First-principles data

Crystal, Symmetry, System, Theory, Ionization potential (IP) [eV]
CaHgO2, "P63/mmc, hexagonal", "(11-20)-oriented surface, 7.1 Å slab", PBEsol, 4.83